Simulation summary

BaSnO3 (space group Pnma) was studied in PBEsol, where its ω_max(Γ) of the simulation cell equals 671.8 1/cm.
AlInGa2O4F4 (space group Amm2) was studied in vdW-DF2, where its formation energy from the elements equals -2.49 eV atom⁻¹.
BaSrRh2Co2As4 (space group #21) was studied in LDA, where its formation energy from the elements equals -0.71 eV atom⁻¹.
Within PBEsol+DMFT, TiTaWMo (space group #35) is found to have a calculated electronic band gap of 0.00 eV.
HgBe4S2Te3 (space group #160) was studied in MS0 (remark: doubtful: the gap is so narrow that the bands may be crossed or inverted), where its calculated electronic band gap equals 0.12 eV.
Within PBEsol, Tl4SbAsBi2 (space group #82) is found to have a near-Fermi-level density of states (DOS, window half-width ≈ 0.2 eV) of 0.184 states/eV per atom.
Within HSE06, Sc2PtAg (space group #123) (remark: doubtful) is found to have a near-Fermi-level density of states (DOS, window half-width ≈ 0.2 eV) of 0.487 states/eV per atom.
Within TPSS, Ba2Au (space group P-3m1) is found to have a near-Fermi-level density of states (DOS, window half-width ≈ 0.2 eV) of 0.827 states/eV per atom and a Fermi velocity averaged over the Fermi surface of 4.258 10⁵ m/s.